Relaxed structures from a DFT study of these cases:
- a 2-atom Zn cluster on Ta(110)
- a single Zn adatom on Ta(110)
- a 3-atom Zn cluster on Ta(110)
- a 4-atom Zn cluster on Ta(110)
- a 5-atom Zn cluster on Ta(110)
- a 6-atom Zn cluster on Ta(110)

They can include metastable forms and reference structures, such as a clean host or a free molecule. Learned potentials proposed many of the starting structures, and made any amorphous part.

A slab (Ta96Zn), relaxed in r2SCAN+rVV10 with the first 48 atoms held:
97
Lattice="11.4114 -8.0691 0 7.6076 10.7588 0 0 0 25.5" pbc="T T F"
Ta 7.608 -5.379 2
Ta 10.46 -5.379 2
Ta 3.804 -2.69 2
Ta 6.657 -2.69 2
Ta 9.51 -2.69 2
Ta 12.362 -2.69 2
Ta 0 0 2
Ta 2.853 0 2
Ta 5.706 0 2
Ta 8.559 0 2
Ta 11.411 0 2
Ta 14.264 0 2
Ta 1.902 2.69 2
Ta 4.755 2.69 2
Ta 7.608 2.69 2
Ta 10.46 2.69 2
Ta 13.313 2.69 2
Ta 16.166 2.69 2
Ta 3.804 5.379 2
Ta 6.657 5.379 2
Ta 9.51 5.379 2
Ta 12.362 5.379 2
Ta 5.706 8.069 2
Ta 8.559 8.069 2
Ta 9.51 -6.724 4.329
Ta 5.706 -4.035 4.329
Ta 8.559 -4.035 4.329
Ta 11.411 -4.035 4.329
Ta 1.902 -1.345 4.329
Ta 4.755 -1.345 4.329
Ta 7.608 -1.345 4.329
Ta 10.46 -1.345 4.329
Ta 13.313 -1.345 4.329
Ta 0.951 1.345 4.329
Ta 3.804 1.345 4.329
Ta 6.657 1.345 4.329
Ta 9.51 1.345 4.329
Ta 12.362 1.345 4.329
Ta 15.215 1.345 4.329
Ta 2.853 4.035 4.329
Ta 5.706 4.035 4.329
Ta 8.559 4.035 4.329
Ta 11.411 4.035 4.329
Ta 14.264 4.035 4.329
Ta 4.755 6.724 4.329
Ta 7.608 6.724 4.329
Ta 10.46 6.724 4.329
Ta 6.657 9.414 4.329
Ta 7.607 -5.378 6.639
Ta 10.458 -5.374 6.647
Ta 3.804 -2.691 6.638
Ta 6.645 -2.704 6.618
Ta 0.001 0.003 6.645
Ta 2.857 0 6.646
Ta 14.259 0 6.647
Ta 1.904 2.691 6.644
Ta 4.756 2.689 6.649
Ta 10.47 2.706 6.618
Ta 13.312 2.689 6.639
Ta 16.164 2.692 6.638
Ta 3.804 5.377 6.644
Ta 6.658 5.375 6.646
Ta 9.511 5.38 6.638
Ta 12.363 5.379 6.637
Ta 5.703 8.067 6.645
Ta 8.559 8.069 6.638
Ta 9.512 -2.689 6.655
Ta 12.362 -2.69 6.652
Ta 5.706 0.003 6.657
Ta 8.557 0.001 6.668
Ta 11.412 -0.003 6.655
Ta 7.605 2.689 6.657
Ta 5.707 -4.034 8.878
Ta 8.567 -4.04 8.899
Ta 11.419 -4.044 8.886
Ta 7.548 -1.402 8.874
Ta 4.739 -1.347 8.896
Ta 10.452 -1.339 8.917
Ta 13.325 -1.348 8.887
Ta 0.952 1.345 8.869
Ta 3.8 1.347 8.88
Ta 6.675 1.332 8.924
Ta 12.37 1.339 8.899
Ta 9.543 1.42 8.875
Ta 15.207 1.357 8.873
Ta 2.854 4.034 8.875
Ta 5.702 4.038 8.88
Ta 11.412 4.033 8.878
Ta 14.26 4.038 8.872
Ta 17.103 4.038 8.873
Ta 8.556 4.05 8.896
Ta 4.755 6.724 8.869
Ta 7.617 6.724 8.873
Ta 10.466 6.721 8.872
Ta 6.656 9.414 8.872
Ta 9.513 9.406 8.873
Zn 8.693 -0.095 10.879

A slab (Ta96Zn), relaxed in r2SCAN+rVV10 with the first 48 atoms held:
97
Lattice="11.4114 -8.0691 0 7.6076 10.7588 0 0 0 25.5" pbc="T T F"
Ta 7.608 -5.379 2
Ta 10.46 -5.379 2
Ta 3.804 -2.69 2
Ta 6.657 -2.69 2
Ta 9.51 -2.69 2
Ta 12.362 -2.69 2
Ta 0 0 2
Ta 2.853 0 2
Ta 5.706 0 2
Ta 8.559 0 2
Ta 11.411 0 2
Ta 14.264 0 2
Ta 1.902 2.69 2
Ta 4.755 2.69 2
Ta 7.608 2.69 2
Ta 10.46 2.69 2
Ta 13.313 2.69 2
Ta 16.166 2.69 2
Ta 3.804 5.379 2
Ta 6.657 5.379 2
Ta 9.51 5.379 2
Ta 12.362 5.379 2
Ta 5.706 8.069 2
Ta 8.559 8.069 2
Ta 9.51 -6.724 4.329
Ta 5.706 -4.035 4.329
Ta 8.559 -4.035 4.329
Ta 11.411 -4.035 4.329
Ta 1.902 -1.345 4.329
Ta 4.755 -1.345 4.329
Ta 7.608 -1.345 4.329
Ta 10.46 -1.345 4.329
Ta 13.313 -1.345 4.329
Ta 0.951 1.345 4.329
Ta 3.804 1.345 4.329
Ta 6.657 1.345 4.329
Ta 9.51 1.345 4.329
Ta 12.362 1.345 4.329
Ta 15.215 1.345 4.329
Ta 2.853 4.035 4.329
Ta 5.706 4.035 4.329
Ta 8.559 4.035 4.329
Ta 11.411 4.035 4.329
Ta 14.264 4.035 4.329
Ta 4.755 6.724 4.329
Ta 7.608 6.724 4.329
Ta 10.46 6.724 4.329
Ta 6.657 9.414 4.329
Ta 7.606 -5.378 6.639
Ta 10.458 -5.38 6.639
Ta 13.313 -5.377 6.645
Ta 3.807 -2.692 6.637
Ta 6.659 -2.688 6.64
Ta 9.502 -2.705 6.621
Ta 0 0 6.64
Ta 2.855 0.001 6.645
Ta 5.711 -0.001 6.647
Ta 17.115 0 6.645
Ta 4.755 2.692 6.643
Ta 13.326 2.702 6.621
Ta 16.166 2.692 6.638
Ta 3.804 5.38 6.648
Ta 6.655 5.379 6.643
Ta 9.512 5.375 6.647
Ta 12.362 5.377 6.64
Ta 8.559 8.067 6.645
Ta 12.366 -2.69 6.659
Ta 8.557 0.002 6.654
Ta 11.414 -0.002 6.667
Ta 14.266 -0.003 6.659
Ta 7.607 2.69 6.654
Ta 10.458 2.691 6.654
Ta 9.499 -6.717 8.873
Ta 12.357 -6.726 8.875
Ta 11.409 -4.056 8.897
Ta 5.711 -4.038 8.873
Ta 8.558 -4.029 8.88
Ta 4.765 -1.36 8.874
Ta 10.447 -1.419 8.876
Ta 1.9 -1.343 8.874
Ta 7.603 -1.336 8.901
Ta 13.306 -1.339 8.922
Ta 3.803 1.346 8.871
Ta 6.639 1.346 8.89
Ta 9.5 1.352 8.905
Ta 12.428 1.383 8.876
Ta 15.234 1.354 8.896
Ta 18.068 1.351 8.875
Ta 2.858 4.029 8.877
Ta 5.706 4.034 8.876
Ta 11.402 4.036 8.901
Ta 14.259 4.033 8.88
Ta 8.552 4.051 8.89
Ta 4.762 6.722 8.877
Ta 7.607 6.725 8.871
Ta 10.479 6.721 8.874
Zn 11.151 0.183 10.887

A slab (Ta96Zn), relaxed in RPBE with the first 48 atoms held:
97
Lattice="11.5673 -8.1793 0 7.7115 10.9058 0 0 0 25.8483" pbc="T T F"
Ta 7.712 -5.453 2.027
Ta 10.603 -5.452 2.027
Ta 3.856 -2.727 2.027
Ta 6.748 -2.727 2.027
Ta 9.64 -2.727 2.027
Ta 12.531 -2.727 2.027
Ta 0 0 2.027
Ta 2.892 0 2.027
Ta 5.784 0 2.027
Ta 8.676 0 2.027
Ta 11.567 0 2.027
Ta 14.459 0 2.027
Ta 1.928 2.727 2.027
Ta 4.82 2.727 2.027
Ta 7.712 2.727 2.027
Ta 10.603 2.727 2.027
Ta 13.495 2.727 2.027
Ta 16.387 2.727 2.027
Ta 3.856 5.452 2.027
Ta 6.748 5.452 2.027
Ta 9.64 5.452 2.027
Ta 12.531 5.452 2.027
Ta 5.784 8.179 2.027
Ta 8.676 8.179 2.027
Ta 9.64 -6.816 4.388
Ta 5.784 -4.09 4.388
Ta 8.676 -4.09 4.388
Ta 11.567 -4.09 4.388
Ta 1.928 -1.363 4.388
Ta 4.82 -1.363 4.388
Ta 7.712 -1.363 4.388
Ta 10.603 -1.363 4.388
Ta 13.495 -1.363 4.388
Ta 0.964 1.363 4.388
Ta 3.856 1.363 4.388
Ta 6.748 1.363 4.388
Ta 9.64 1.363 4.388
Ta 12.531 1.363 4.388
Ta 15.423 1.363 4.388
Ta 2.892 4.09 4.388
Ta 5.784 4.09 4.388
Ta 8.676 4.09 4.388
Ta 11.567 4.09 4.388
Ta 14.459 4.09 4.388
Ta 4.82 6.816 4.388
Ta 7.712 6.816 4.388
Ta 10.603 6.816 4.388
Ta 6.748 9.542 4.388
Ta 7.711 -5.452 6.731
Ta 10.601 -5.453 6.73
Ta 13.494 -5.45 6.736
Ta 3.859 -2.729 6.729
Ta 6.75 -2.725 6.731
Ta 9.633 -2.74 6.713
Ta 12.534 -2.726 6.749
Ta -0.001 0 6.731
Ta 2.894 0.001 6.736
Ta 5.789 -0.001 6.738
Ta 8.675 0.003 6.745
Ta 14.46 -0.003 6.749
Ta 17.348 0 6.736
Ta 4.82 2.729 6.734
Ta 7.712 2.726 6.744
Ta 10.6 2.726 6.745
Ta 13.506 2.737 6.713
Ta 16.387 2.729 6.729
Ta 9.642 5.448 6.738
Ta 3.855 5.454 6.739
Ta 6.746 5.452 6.734
Ta 12.531 5.45 6.731
Ta 8.675 8.177 6.736
Ta 11.571 -0.003 6.759
Ta 9.629 -6.809 8.983
Ta 12.525 -6.817 8.984
Ta 5.789 -4.093 8.983
Ta 8.678 -4.082 8.989
Ta 11.566 -4.106 9.004
Ta 1.926 -1.362 8.985
Ta 4.83 -1.377 8.984
Ta 7.708 -1.352 9.007
Ta 10.591 -1.431 8.996
Ta 13.487 -1.358 9.032
Ta 3.855 1.365 8.981
Ta 6.735 1.365 8.999
Ta 9.632 1.368 9.02
Ta 12.591 1.398 8.996
Ta 15.438 1.37 9.004
Ta 18.314 1.369 8.984
Ta 2.896 4.085 8.987
Ta 5.783 4.09 8.986
Ta 8.67 4.101 8.999
Ta 11.556 4.09 9.007
Ta 14.453 4.085 8.989
Ta 4.825 6.814 8.987
Ta 7.71 6.817 8.981
Ta 10.62 6.811 8.984
Zn 11.302 0.187 11.097

A slab (Ta96Zn), relaxed in PBEsol with the first 48 atoms held:
97
Lattice="11.3674 -8.038 0 7.5783 10.7173 0 0 0 25.4016" pbc="T T F"
Ta 7.579 -5.358 1.992
Ta 10.42 -5.358 1.992
Ta 3.789 -2.68 1.992
Ta 6.631 -2.68 1.992
Ta 9.473 -2.68 1.992
Ta 12.314 -2.68 1.992
Ta 0 0 1.992
Ta 2.842 0 1.992
Ta 5.684 0 1.992
Ta 8.526 0 1.992
Ta 11.367 0 1.992
Ta 14.209 0 1.992
Ta 1.895 2.68 1.992
Ta 4.737 2.68 1.992
Ta 7.579 2.68 1.992
Ta 10.42 2.68 1.992
Ta 13.262 2.68 1.992
Ta 16.104 2.68 1.992
Ta 3.789 5.358 1.992
Ta 6.631 5.358 1.992
Ta 9.473 5.358 1.992
Ta 12.314 5.358 1.992
Ta 5.684 8.038 1.992
Ta 8.526 8.038 1.992
Ta 9.473 -6.698 4.312
Ta 5.684 -4.019 4.312
Ta 8.526 -4.019 4.312
Ta 11.367 -4.019 4.312
Ta 1.895 -1.34 4.312
Ta 4.737 -1.34 4.312
Ta 7.579 -1.34 4.312
Ta 10.42 -1.34 4.312
Ta 13.262 -1.34 4.312
Ta 0.947 1.34 4.312
Ta 3.789 1.34 4.312
Ta 6.631 1.34 4.312
Ta 9.473 1.34 4.312
Ta 12.314 1.34 4.312
Ta 15.156 1.34 4.312
Ta 2.842 4.019 4.312
Ta 5.684 4.019 4.312
Ta 8.526 4.019 4.312
Ta 11.367 4.019 4.312
Ta 14.209 4.019 4.312
Ta 4.737 6.698 4.312
Ta 7.579 6.698 4.312
Ta 10.42 6.698 4.312
Ta 6.631 9.378 4.312
Ta 7.577 -5.358 6.612
Ta 10.418 -5.359 6.612
Ta 13.261 -5.356 6.618
Ta 3.792 -2.682 6.611
Ta 6.633 -2.678 6.614
Ta 9.466 -2.695 6.594
Ta 12.318 -2.68 6.632
Ta 0 0 6.613
Ta 2.844 0.001 6.618
Ta 5.689 -0.001 6.62
Ta 8.524 0.002 6.627
Ta 11.37 -0.002 6.64
Ta 14.211 -0.003 6.632
Ta 17.049 0 6.618
Ta 4.736 2.681 6.616
Ta 7.578 2.68 6.627
Ta 10.418 2.681 6.627
Ta 13.274 2.691 6.594
Ta 16.104 2.682 6.611
Ta 3.789 5.359 6.621
Ta 6.629 5.358 6.616
Ta 9.476 5.355 6.62
Ta 12.314 5.356 6.613
Ta 8.525 8.036 6.618
Ta 9.463 -6.691 8.836
Ta 12.309 -6.7 8.838
Ta 5.689 -4.022 8.837
Ta 8.525 -4.014 8.844
Ta 4.746 -1.355 8.837
Ta 10.406 -1.414 8.839
Ta 1.893 -1.338 8.838
Ta 3.788 1.34 8.834
Ta 17.998 1.346 8.838
Ta 12.38 1.378 8.839
Ta 2.847 4.013 8.84
Ta 5.684 4.019 8.84
Ta 14.204 4.017 8.844
Ta 4.744 6.696 8.84
Ta 7.577 6.699 8.834
Ta 10.438 6.695 8.837
Ta 11.365 -4.04 8.86
Ta 7.574 -1.331 8.864
Ta 13.255 -1.334 8.885
Ta 6.614 1.341 8.853
Ta 9.463 1.347 8.868
Ta 15.175 1.349 8.859
Ta 8.519 4.035 8.854
Ta 11.358 4.02 8.864
Zn 11.108 0.182 10.842

A slab (Ta96Zn2), relaxed in r2SCAN+rVV10 with the first 48 atoms held:
98
Lattice="11.4114 -8.0691 0 7.6076 10.7588 0 0 0 25.5" pbc="T T F"
Ta 7.608 -5.379 2
Ta 10.46 -5.379 2
Ta 3.804 -2.69 2
Ta 6.657 -2.69 2
Ta 9.51 -2.69 2
Ta 12.362 -2.69 2
Ta 0 0 2
Ta 2.853 0 2
Ta 5.706 0 2
Ta 8.559 0 2
Ta 11.411 0 2
Ta 14.264 0 2
Ta 1.902 2.69 2
Ta 4.755 2.69 2
Ta 7.608 2.69 2
Ta 10.46 2.69 2
Ta 13.313 2.69 2
Ta 16.166 2.69 2
Ta 3.804 5.379 2
Ta 6.657 5.379 2
Ta 9.51 5.379 2
Ta 12.362 5.379 2
Ta 5.706 8.069 2
Ta 8.559 8.069 2
Ta 9.51 -6.724 4.329
Ta 5.706 -4.035 4.329
Ta 8.559 -4.035 4.329
Ta 11.411 -4.035 4.329
Ta 1.902 -1.345 4.329
Ta 4.755 -1.345 4.329
Ta 7.608 -1.345 4.329
Ta 10.46 -1.345 4.329
Ta 13.313 -1.345 4.329
Ta 0.951 1.345 4.329
Ta 3.804 1.345 4.329
Ta 6.657 1.345 4.329
Ta 9.51 1.345 4.329
Ta 12.362 1.345 4.329
Ta 15.215 1.345 4.329
Ta 2.853 4.035 4.329
Ta 5.706 4.035 4.329
Ta 8.559 4.035 4.329
Ta 11.411 4.035 4.329
Ta 14.264 4.035 4.329
Ta 4.755 6.724 4.329
Ta 7.608 6.724 4.329
Ta 10.46 6.724 4.329
Ta 6.657 9.414 4.329
Ta 11.408 -8.062 6.645
Ta 7.606 -5.372 6.643
Ta 10.461 -5.368 6.646
Ta 6.653 -2.698 6.637
Ta 14.268 -0.007 6.645
Ta 7.612 2.698 6.638
Ta 10.486 2.704 6.61
Ta 13.322 2.692 6.63
Ta 16.167 2.693 6.639
Ta 3.804 5.368 6.646
Ta 6.659 5.372 6.642
Ta 9.505 5.378 6.632
Ta 12.366 5.382 6.632
Ta 5.705 8.066 6.639
Ta 8.55 8.067 6.63
Ta 11.387 8.056 6.609
Ta 9.512 -2.685 6.668
Ta 12.363 -2.693 6.653
Ta 2.847 0.007 6.658
Ta 5.701 0.011 6.678
Ta 8.563 -0.011 6.678
Ta 11.418 -0.007 6.657
Ta 1.903 2.693 6.653
Ta 4.753 2.685 6.668
Ta 4.623 -1.401 8.848
Ta 9.635 1.406 8.847
Ta 9.498 -6.717 8.867
Ta 12.344 -6.715 8.88
Ta 5.711 -4.038 8.892
Ta 8.569 -4.046 8.914
Ta 11.422 -4.037 8.888
Ta 14.256 -4.036 8.889
Ta 7.557 -1.444 8.93
Ta 13.336 -1.353 8.88
Ta 10.439 -1.319 8.94
Ta 3.833 1.319 8.944
Ta 15.218 1.346 8.876
Ta 18.064 1.344 8.876
Ta 6.708 1.443 8.934
Ta 12.409 1.354 8.894
Ta 5.697 4.045 8.913
Ta 8.554 4.039 8.892
Ta 11.434 4.04 8.874
Ta 14.249 4.044 8.874
Ta 4.767 6.719 8.867
Ta 7.624 6.716 8.873
Ta 10.44 6.721 8.873
Ta 9.459 9.403 8.893
Zn 5.778 -0.117 10.847
Zn 8.53 0.073 10.845

A slab (Ta96Zn2), relaxed in r2SCAN+rVV10 with the first 48 atoms held:
98
Lattice="11.4114 -8.0691 0 7.6076 10.7588 0 0 0 25.5" pbc="T T F"
Ta 7.608 -5.379 2
Ta 10.46 -5.379 2
Ta 3.804 -2.69 2
Ta 6.657 -2.69 2
Ta 9.51 -2.69 2
Ta 12.362 -2.69 2
Ta 0 0 2
Ta 2.853 0 2
Ta 5.706 0 2
Ta 8.559 0 2
Ta 11.411 0 2
Ta 14.264 0 2
Ta 1.902 2.69 2
Ta 4.755 2.69 2
Ta 7.608 2.69 2
Ta 10.46 2.69 2
Ta 13.313 2.69 2
Ta 16.166 2.69 2
Ta 3.804 5.379 2
Ta 6.657 5.379 2
Ta 9.51 5.379 2
Ta 12.362 5.379 2
Ta 5.706 8.069 2
Ta 8.559 8.069 2
Ta 9.51 -6.724 4.329
Ta 5.706 -4.035 4.329
Ta 8.559 -4.035 4.329
Ta 11.411 -4.035 4.329
Ta 1.902 -1.345 4.329
Ta 4.755 -1.345 4.329
Ta 7.608 -1.345 4.329
Ta 10.46 -1.345 4.329
Ta 13.313 -1.345 4.329
Ta 0.951 1.345 4.329
Ta 3.804 1.345 4.329
Ta 6.657 1.345 4.329
Ta 9.51 1.345 4.329
Ta 12.362 1.345 4.329
Ta 15.215 1.345 4.329
Ta 2.853 4.035 4.329
Ta 5.706 4.035 4.329
Ta 8.559 4.035 4.329
Ta 11.411 4.035 4.329
Ta 14.264 4.035 4.329
Ta 4.755 6.724 4.329
Ta 7.608 6.724 4.329
Ta 10.46 6.724 4.329
Ta 6.657 9.414 4.329
Ta 11.407 -8.067 6.64
Ta 7.617 -5.367 6.617
Ta 10.459 -5.378 6.632
Ta 13.31 -5.376 6.64
Ta 3.808 -2.694 6.64
Ta 6.658 -2.691 6.632
Ta 9.5 -2.703 6.617
Ta 12.366 -2.692 6.649
Ta 15.214 -2.686 6.65
Ta 2.853 0 6.642
Ta 5.711 -0.002 6.64
Ta 8.555 0.003 6.649
Ta 11.396 -0.021 6.635
Ta 17.113 0 6.65
Ta 4.756 2.691 6.64
Ta 7.612 2.69 6.649
Ta 13.328 2.711 6.636
Ta 16.17 2.687 6.649
Ta 6.657 5.379 6.645
Ta 9.511 5.376 6.65
Ta 12.359 5.382 6.649
Ta 8.557 8.067 6.64
Ta 14.269 -0.003 6.668
Ta 10.456 2.693 6.668
Ta 9.516 -6.72 8.89
Ta 12.345 -6.711 8.871
Ta 5.708 -4.027 8.89
Ta 8.559 -4.035 8.883
Ta 11.41 -4.041 8.89
Ta 4.772 -1.357 8.871
Ta 7.601 -1.35 8.89
Ta 10.423 -1.396 8.873
Ta 13.318 -1.36 8.931
Ta 1.905 -1.341 8.867
Ta 3.802 1.341 8.867
Ta 6.651 1.34 8.882
Ta 9.495 1.342 8.932
Ta 12.36 1.347 8.852
Ta 15.23 1.346 8.931
Ta 2.852 4.026 8.883
Ta 5.7 4.025 8.868
Ta 8.538 4.049 8.887
Ta 11.41 4.051 8.931
Ta 14.301 4.087 8.873
Ta 4.776 6.709 8.888
Ta 7.615 6.734 8.868
Ta 10.462 6.733 8.882
Ta 6.664 9.419 8.882
Zn 11.467 0.042 10.896
Zn 13.278 2.633 10.896

A slab (Ta96Zn2), relaxed in r2SCAN+rVV10 with the first 48 atoms held:
98
Lattice="11.4114 -8.0691 0 7.6076 10.7588 0 0 0 25.5" pbc="T T F"
Ta 7.608 -5.379 2
Ta 10.46 -5.379 2
Ta 3.804 -2.69 2
Ta 6.657 -2.69 2
Ta 9.51 -2.69 2
Ta 12.362 -2.69 2
Ta 0 0 2
Ta 2.853 0 2
Ta 5.706 0 2
Ta 8.559 0 2
Ta 11.411 0 2
Ta 14.264 0 2
Ta 1.902 2.69 2
Ta 4.755 2.69 2
Ta 7.608 2.69 2
Ta 10.46 2.69 2
Ta 13.313 2.69 2
Ta 16.166 2.69 2
Ta 3.804 5.379 2
Ta 6.657 5.379 2
Ta 9.51 5.379 2
Ta 12.362 5.379 2
Ta 5.706 8.069 2
Ta 8.559 8.069 2
Ta 9.51 -6.724 4.329
Ta 5.706 -4.035 4.329
Ta 8.559 -4.035 4.329
Ta 11.411 -4.035 4.329
Ta 1.902 -1.345 4.329
Ta 4.755 -1.345 4.329
Ta 7.608 -1.345 4.329
Ta 10.46 -1.345 4.329
Ta 13.313 -1.345 4.329
Ta 0.951 1.345 4.329
Ta 3.804 1.345 4.329
Ta 6.657 1.345 4.329
Ta 9.51 1.345 4.329
Ta 12.362 1.345 4.329
Ta 15.215 1.345 4.329
Ta 2.853 4.035 4.329
Ta 5.706 4.035 4.329
Ta 8.559 4.035 4.329
Ta 11.411 4.035 4.329
Ta 14.264 4.035 4.329
Ta 4.755 6.724 4.329
Ta 7.608 6.724 4.329
Ta 10.46 6.724 4.329
Ta 6.657 9.414 4.329
Ta 10.461 -5.38 6.637
Ta 6.655 -2.692 6.643
Ta 9.511 -2.691 6.637
Ta 12.363 -2.69 6.637
Ta 0.01 0.014 6.618
Ta 2.853 0 6.637
Ta 5.704 0.001 6.637
Ta 8.56 0.003 6.643
Ta 11.416 0.001 6.646
Ta 1.902 2.69 6.636
Ta 4.755 2.69 6.637
Ta 7.607 2.695 6.646
Ta 10.461 2.691 6.644
Ta 13.314 2.69 6.649
Ta 3.794 5.366 6.618
Ta 9.509 5.38 6.649
Ta 12.362 5.378 6.644
Ta 15.216 5.374 6.646
Ta 11.406 8.069 6.646
Ta 14.263 0.004 6.653
Ta 16.163 2.689 6.653
Ta 6.66 5.38 6.653
Ta 5.706 8.069 6.662
Ta 8.559 8.066 6.653
Ta 9.505 -6.715 8.893
Ta 5.707 -4.033 8.868
Ta 8.569 -4.037 8.872
Ta 11.414 -4.036 8.871
Ta 10.466 -1.353 8.872
Ta 16.122 -1.404 8.873
Ta 1.911 -1.347 8.894
Ta 4.748 -1.336 8.872
Ta 7.608 -1.345 8.872
Ta 13.303 -1.343 8.893
Ta 0.951 1.344 8.874
Ta 3.802 1.347 8.871
Ta 6.646 1.348 8.872
Ta 9.508 1.344 8.868
Ta 12.359 1.35 8.882
Ta 15.242 1.326 8.915
Ta 18.109 1.406 8.873
Ta 2.854 4.035 8.873
Ta 5.711 4.026 8.893
Ta 8.565 4.032 8.883
Ta 11.411 4.035 8.876
Ta 14.258 4.037 8.883
Ta 7.581 6.743 8.914
Ta 10.465 6.719 8.883
Zn 5.728 8.054 10.91
Zn 5.692 8.012 13.379

A slab (Ta96Zn2), relaxed in r2SCAN+rVV10 with the first 48 atoms held:
98
Lattice="11.4114 -8.0691 0 7.6076 10.7588 0 0 0 25.5" pbc="T T F"
Ta 7.608 -5.379 2
Ta 10.46 -5.379 2
Ta 3.804 -2.69 2
Ta 6.657 -2.69 2
Ta 9.51 -2.69 2
Ta 12.362 -2.69 2
Ta 0 0 2
Ta 2.853 0 2
Ta 5.706 0 2
Ta 8.559 0 2
Ta 11.411 0 2
Ta 14.264 0 2
Ta 1.902 2.69 2
Ta 4.755 2.69 2
Ta 7.608 2.69 2
Ta 10.46 2.69 2
Ta 13.313 2.69 2
Ta 16.166 2.69 2
Ta 3.804 5.379 2
Ta 6.657 5.379 2
Ta 9.51 5.379 2
Ta 12.362 5.379 2
Ta 5.706 8.069 2
Ta 8.559 8.069 2
Ta 9.51 -6.724 4.329
Ta 5.706 -4.035 4.329
Ta 8.559 -4.035 4.329
Ta 11.411 -4.035 4.329
Ta 1.902 -1.345 4.329
Ta 4.755 -1.345 4.329
Ta 7.608 -1.345 4.329
Ta 10.46 -1.345 4.329
Ta 13.313 -1.345 4.329
Ta 0.951 1.345 4.329
Ta 3.804 1.345 4.329
Ta 6.657 1.345 4.329
Ta 9.51 1.345 4.329
Ta 12.362 1.345 4.329
Ta 15.215 1.345 4.329
Ta 2.853 4.035 4.329
Ta 5.706 4.035 4.329
Ta 8.559 4.035 4.329
Ta 11.411 4.035 4.329
Ta 14.264 4.035 4.329
Ta 4.755 6.724 4.329
Ta 7.608 6.724 4.329
Ta 10.46 6.724 4.329
Ta 6.657 9.414 4.329
Ta 12.357 -2.689 6.649
Ta 15.212 -2.69 6.645
Ta 0.001 0 6.645
Ta 2.852 0.001 6.647
Ta 8.565 0.013 6.623
Ta 11.41 -0.001 6.64
Ta 14.261 0.002 6.639
Ta 17.117 0.003 6.645
Ta 1.902 2.689 6.645
Ta 4.755 2.688 6.645
Ta 7.609 2.691 6.639
Ta 10.462 2.689 6.64
Ta 13.314 2.692 6.64
Ta 16.164 2.694 6.649
Ta 6.657 5.38 6.64
Ta 9.51 5.378 6.639
Ta 12.353 5.369 6.623
Ta 8.561 8.069 6.646
Ta 7.61 -5.381 6.652
Ta 10.461 -5.38 6.653
Ta 3.802 -2.686 6.656
Ta 6.655 -2.688 6.664
Ta 9.512 -2.692 6.651
Ta 5.701 0.001 6.655
Ta 8.551 -4.03 8.904
Ta 11.422 -4.039 8.89
Ta 4.767 -1.352 8.915
Ta 10.463 -1.353 8.899
Ta 1.898 -1.342 8.88
Ta 7.622 -1.282 8.877
Ta 13.304 -1.332 8.875
Ta 0.952 1.344 8.877
Ta 3.8 1.347 8.88
Ta 9.508 1.338 8.876
Ta 12.359 1.347 8.873
Ta 15.201 1.35 8.875
Ta 6.655 1.361 8.892
Ta 2.854 4.036 8.871
Ta 5.713 4.036 8.875
Ta 8.566 4.03 8.873
Ta 11.417 4.037 8.877
Ta 14.273 4.034 8.901
Ta 17.126 4.024 8.891
Ta 4.754 6.724 8.876
Ta 7.609 6.717 8.875
Ta 10.446 6.72 8.893
Ta 13.262 6.691 8.879
Ta 6.657 9.412 8.871
Zn 6.923 -2.881 10.921
Zn 6.811 -2.317 13.323

A slab (Ta96Zn2), relaxed in RPBE with the first 48 atoms held:
98
Lattice="11.5673 -8.1793 0 7.7115 10.9058 0 0 0 25.8483" pbc="T T F"
Ta 7.712 -5.453 2.027
Ta 10.603 -5.452 2.027
Ta 3.856 -2.727 2.027
Ta 6.748 -2.727 2.027
Ta 9.64 -2.727 2.027
Ta 12.531 -2.727 2.027
Ta 0 0 2.027
Ta 2.892 0 2.027
Ta 5.784 0 2.027
Ta 8.676 0 2.027
Ta 11.567 0 2.027
Ta 14.459 0 2.027
Ta 1.928 2.727 2.027
Ta 4.82 2.727 2.027
Ta 7.712 2.727 2.027
Ta 10.603 2.727 2.027
Ta 13.495 2.727 2.027
Ta 16.387 2.727 2.027
Ta 3.856 5.452 2.027
Ta 6.748 5.452 2.027
Ta 9.64 5.452 2.027
Ta 12.531 5.452 2.027
Ta 5.784 8.179 2.027
Ta 8.676 8.179 2.027
Ta 9.64 -6.816 4.388
Ta 5.784 -4.09 4.388
Ta 8.676 -4.09 4.388
Ta 11.567 -4.09 4.388
Ta 1.928 -1.363 4.388
Ta 4.82 -1.363 4.388
Ta 7.712 -1.363 4.388
Ta 10.603 -1.363 4.388
Ta 13.495 -1.363 4.388
Ta 0.964 1.363 4.388
Ta 3.856 1.363 4.388
Ta 6.748 1.363 4.388
Ta 9.64 1.363 4.388
Ta 12.531 1.363 4.388
Ta 15.423 1.363 4.388
Ta 2.892 4.09 4.388
Ta 5.784 4.09 4.388
Ta 8.676 4.09 4.388
Ta 11.567 4.09 4.388
Ta 14.459 4.09 4.388
Ta 4.82 6.816 4.388
Ta 7.712 6.816 4.388
Ta 10.603 6.816 4.388
Ta 6.748 9.542 4.388
Ta 11.566 -8.174 6.735
Ta 7.71 -5.445 6.733
Ta 10.603 -5.443 6.738
Ta 6.745 -2.733 6.729
Ta 12.53 -2.729 6.744
Ta 2.889 0.006 6.75
Ta 11.57 -0.006 6.749
Ta 14.461 -0.006 6.736
Ta 1.929 2.729 6.744
Ta 7.714 2.732 6.73
Ta 10.625 2.74 6.701
Ta 13.502 2.729 6.722
Ta 16.387 2.729 6.729
Ta 3.856 5.443 6.737
Ta 6.749 5.445 6.733
Ta 9.636 5.451 6.724
Ta 12.536 5.455 6.724
Ta 5.783 8.176 6.729
Ta 8.669 8.177 6.721
Ta 11.546 8.166 6.7
Ta 9.641 -2.721 6.757
Ta 5.78 0.012 6.769
Ta 8.679 -0.012 6.769
Ta 4.818 2.721 6.758
Ta 12.515 -6.811 8.988
Ta 5.798 -4.09 8.998
Ta 8.685 -4.095 9.018
Ta 11.576 -4.09 8.997
Ta 14.451 -4.089 8.996
Ta 4.706 -1.413 8.964
Ta 13.512 -1.369 8.988
Ta 9.75 1.414 8.964
Ta 12.569 1.374 9.003
Ta 15.425 1.366 8.985
Ta 5.777 4.096 9.016
Ta 8.663 4.091 8.998
Ta 11.584 4.089 8.98
Ta 14.444 4.098 8.982
Ta 17.339 4.091 8.977
Ta 4.831 6.815 8.977
Ta 7.726 6.807 8.982
Ta 10.588 6.817 8.98
Ta 6.746 9.54 8.985
Ta 9.6 9.532 9.002
Ta 7.664 -1.448 9.053
Ta 10.579 -1.342 9.051
Ta 3.88 1.341 9.051
Ta 6.791 1.448 9.052
Zn 5.813 -0.112 11.058
Zn 8.692 0.073 11.058
